Calculated properties

| crystal | theory | result |
|---|---|---|
| O on V/Co/V(110) (ε = -4.9%) | PET-MAD (a learned potential) | O adsorption energy at 1/4 ML -5.98 eV; O adsorption energy from 1/4 to 1/2 ML -5.51 eV; O adsorption energy from 1/2 to 1 ML -4.03 eV; upright O vibration at 1/4 ML 521 cm⁻¹ |
| O/Ir/Ir/Pd(111) at +6% strain | PET-MAD (a learned potential) | O adsorption energy at 1/4 ML -3.51 eV; O adsorption energy from 1/4 to 1/2 ML -2.69 eV; O adsorption energy from 1/2 to 1 ML -1.86 eV; upright O vibration at 1/4 ML 387 cm⁻¹ |
| atomic oxygen on an Al monolayer on Re/Al(111) at a strain of -4.9% | PET-MAD (a learned potential) | O adsorption energy at 1/4 ML -5.48 eV; O adsorption energy from 1/4 to 1/2 ML -5.19 eV; O adsorption energy from 1/2 to 1 ML -6.03 eV; upright O vibration at 1/4 ML 431 cm⁻¹ |
| adsorbed oxygen on a single-layer Al skin on Mo(110) (slab strained by -4.8%) | PET-MAD (a learned potential) | O adsorption energy at 1/4 ML -5.04 eV; O adsorption energy from 1/4 to 1/2 ML -4.91 eV; O adsorption energy from 1/2 to 1 ML -5.83 eV; upright O vibration at 1/4 ML 401 cm⁻¹ |
| atomic oxygen on a Mo monolayer on Ta/Mo(110) at a strain of +6% | PET-MAD (a learned potential) | O adsorption energy at 1/4 ML -5.28 eV; O adsorption energy from 1/4 to 1/2 ML -4.89 eV; O adsorption energy from 1/2 to 1 ML -4.34 eV; upright O vibration at 1/4 ML 413 cm⁻¹ |
| oxygen on a monolayer of Pt on Re on Ta(110) | the mean of r2SCAN and BEEF-vdW | O adsorption energy at 1/4 ML -1.63 eV; O adsorption energy from 1/4 to 1/2 ML -0.507 eV; O adsorption energy from 1/2 to 1 ML 0.495 eV; upright O vibration at 1/4 ML 407 cm⁻¹; energy of swapping the top two layers under oxygen -0.47 eV/atom |
| oxygen on Au(111) at +2% strain | HSE06 (VASP) | O adsorption energy at 1/4 ML 0.275 eV; change in work function at 1/4 ML 0.72 eV |
| oxygen on Nb(110) at +0.8% strain | BEEF-vdW (VASP) | O adsorption energy at 1/4 ML -4.78 eV; O adsorption energy from 1/4 to 1/2 ML -4.53 eV |
| O adsorbed on monolayer Rh on Ru/Ag(111) under +1.6% strain | the mean of r2SCAN and BEEF-vdW | O adsorption energy at 1/4 ML -2.11 eV; O adsorption energy from 1/4 to 1/2 ML -1.94 eV; O adsorption energy from 1/2 to 1 ML -0.901 eV; change in work function at 1/4 ML 0.86 eV; upright O vibration at 1/4 ML 414 cm⁻¹; energy of swapping the top two layers under oxygen 0.22 eV/atom |
| atomic oxygen on a Mo monolayer on Nb/Mo(110) at a strain of +6% | PET-MAD (a learned potential) | O adsorption energy at 1/4 ML -5.36 eV; O adsorption energy from 1/4 to 1/2 ML -4.92 eV; O adsorption energy from 1/2 to 1 ML -4.36 eV; upright O vibration at 1/4 ML 405 cm⁻¹ |
| adsorbed oxygen on a single-layer Mg skin on Ti(0001) (slab strained by -2.5%) | PET-MAD (a learned potential) | O adsorption energy at 1/4 ML -5.00 eV; O adsorption energy from 1/4 to 1/2 ML -4.73 eV; O adsorption energy from 1/2 to 1 ML -2.99 eV; upright O vibration at 1/4 ML 426 cm⁻¹ |
| adsorbed oxygen on a single-layer Ti skin on Ir(111) (slab strained by +8%) | r2SCAN (our DFT code) | O adsorption energy at 1/4 ML -6.80 eV; upright O vibration at 1/4 ML 479 cm⁻¹ |
| oxygen on a monolayer of Mg on Re on Al(111) | PET-MAD (a learned potential) | O adsorption energy at 1/4 ML -5.13 eV; O adsorption energy from 1/4 to 1/2 ML -4.85 eV; O adsorption energy from 1/2 to 1 ML -2.61 eV; upright O vibration at 1/4 ML 423 cm⁻¹ |
| adsorbed oxygen on a single-layer Be skin on Co(0001) (slab strained by -1%) | r2SCAN (VASP) | O adsorption energy at 1/4 ML -4.47 eV; O adsorption energy from 1/4 to 1/2 ML -5.21 eV; O adsorption energy from 1/2 to 1 ML -4.93 eV |
| oxygen on a monolayer of Pb on Tl(0001) | PET-MAD (a learned potential) | O adsorption energy at 1/4 ML -2.38 eV; O adsorption energy from 1/4 to 1/2 ML -2.59 eV; O adsorption energy from 1/2 to 1 ML -3.02 eV; upright O vibration at 1/4 ML 280 cm⁻¹ |
| oxygen on a monolayer of Nb on Ir on Nb(110) at +3% strain | PET-MAD (a learned potential) | O adsorption energy at 1/4 ML -6.68 eV; O adsorption energy from 1/4 to 1/2 ML -6.14 eV; O adsorption energy from 1/2 to 1 ML -4.94 eV; upright O vibration at 1/4 ML 445 cm⁻¹ |
| adsorbed oxygen on a single-layer Zn skin on Cu(111) (slab strained by +2%) | BEEF-vdW (VASP) | O adsorption energy at 1/4 ML -1.84 eV; O adsorption energy from 1/4 to 1/2 ML -0.907 eV; O adsorption energy from 1/2 to 1 ML 1.33 eV; change in work function at 1/4 ML 1.7 eV; upright O vibration at 1/4 ML 423 cm⁻¹ |
| O adsorbed on monolayer Pt on Os/Ir(111) under +5.5% strain | PET-MAD (a learned potential) | O adsorption energy at 1/4 ML -1.93 eV; O adsorption energy from 1/4 to 1/2 ML -1.42 eV; O adsorption energy from 1/2 to 1 ML -0.415 eV; upright O vibration at 1/4 ML 368 cm⁻¹ |
| O on Ir(111) under +1.5% strain | the mean of r2SCAN and BEEF-vdW | O adsorption energy at 1/4 ML -1.70 eV; change in work function at 1/4 ML 0.15 eV; upright O vibration at 1/4 ML 467 cm⁻¹; energy of swapping the top two layers under oxygen 0.00 eV/atom |
| oxygen on a monolayer of Ni on Cu(111) at +7.5% strain | PET-MAD (a learned potential) | O adsorption energy at 1/4 ML -4.26 eV; O adsorption energy from 1/4 to 1/2 ML -3.55 eV; O adsorption energy from 1/2 to 1 ML -2.08 eV; upright O vibration at 1/4 ML 411 cm⁻¹ |
| oxygen on a monolayer of Os on Ag(111) | BEEF-vdW (Quantum ESPRESSO) | O adsorption energy at 1/4 ML -4.17 eV; O adsorption energy from 1/4 to 1/2 ML -3.41 eV; O adsorption energy from 1/2 to 1 ML -2.02 eV; change in work function at 1/4 ML -0.29 eV; upright O vibration at 1/4 ML 316 cm⁻¹ |
| oxygen on a monolayer of Re on W(110) at -3% strain | PET-MAD (a learned potential) | O adsorption energy at 1/4 ML -3.90 eV; O adsorption energy from 1/4 to 1/2 ML -4.00 eV; O adsorption energy from 1/2 to 1 ML -3.46 eV; upright O vibration at 1/4 ML 507 cm⁻¹ |
| atomic oxygen on the Pd monolayer supported on Ru/Ir(111) | PET-MAD (a learned potential) | O adsorption energy at 1/4 ML -1.72 eV; O adsorption energy from 1/4 to 1/2 ML -1.03 eV; O adsorption energy from 1/2 to 1 ML 0.189 eV; upright O vibration at 1/4 ML 456 cm⁻¹ |
| O on Co(0001) under +2% strain | the mean of r2SCAN and BEEF-vdW | O adsorption energy at 1/4 ML -2.68 eV; O adsorption energy from 1/4 to 1/2 ML -1.86 eV; O adsorption energy from 1/2 to 1 ML -1.03 eV; upright O vibration at 1/4 ML 478 cm⁻¹; energy of swapping the top two layers under oxygen 0.00 eV/atom |
| oxygen on a monolayer of Pt on Pd(111) at +3% strain | PET-MAD (a learned potential) | O adsorption energy at 1/4 ML -2.20 eV; O adsorption energy from 1/4 to 1/2 ML -1.60 eV; O adsorption energy from 1/2 to 1 ML -0.532 eV; upright O vibration at 1/4 ML 412 cm⁻¹ |
| O/Ir/Ir/Os(0001) at +1% strain | r2SCAN (VASP, four layers) | O adsorption energy at 1/4 ML -2.00 eV; upright O vibration at 1/4 ML 493 cm⁻¹ |
| oxygen on Pb(111) at +6% strain | PET-MAD (a learned potential) | O adsorption energy at 1/4 ML -2.52 eV; O adsorption energy from 1/4 to 1/2 ML -2.61 eV; O adsorption energy from 1/2 to 1 ML -2.62 eV; upright O vibration at 1/4 ML 210 cm⁻¹ |
| O on Mo(110) under -3% strain | PET-MAD (a learned potential) | O adsorption energy at 1/4 ML -4.99 eV; O adsorption energy from 1/4 to 1/2 ML -4.67 eV; O adsorption energy from 1/2 to 1 ML -4.03 eV; upright O vibration at 1/4 ML 495 cm⁻¹ |
| oxygen on Ti(0001) | r2SCAN (VASP, four layers) | O adsorption energy at 1/4 ML -6.36 eV; O adsorption energy from 1/4 to 1/2 ML -6.05 eV; O adsorption energy from 1/2 to 1 ML -5.22 eV; change in work function at 1/4 ML -0.28 eV; upright O vibration at 1/4 ML 471 cm⁻¹ |
| oxygen on a monolayer of Re on Ir on Pd(111) at -4.9% strain | the mean of r2SCAN and BEEF-vdW | O adsorption energy at 1/4 ML -3.07 eV; O adsorption energy from 1/4 to 1/2 ML -2.99 eV; O adsorption energy from 1/2 to 1 ML -2.71 eV; upright O vibration at 1/4 ML 569 cm⁻¹; energy of swapping the top two layers under oxygen 0.62 eV/atom |
| O on Ag(111) under -4.5% strain | the mean of r2SCAN and BEEF-vdW | O adsorption energy at 1/4 ML -0.148 eV; change in work function at 1/4 ML 1.72 eV; energy of swapping the top two layers under oxygen 0.00 eV/atom |
| oxygen chemisorbed on a one-atom-thick zinc overlayer on the (111) face of rhodium | the mean of r2SCAN and BEEF-vdW | O adsorption energy at 1/4 ML -1.84 eV; O adsorption energy from 1/4 to 1/2 ML -1.23 eV; O adsorption energy from 1/2 to 1 ML 0.779 eV; change in work function at 1/4 ML 0.81 eV; upright O vibration at 1/4 ML 418 cm⁻¹; energy of swapping the top two layers under oxygen 0.13 eV/atom |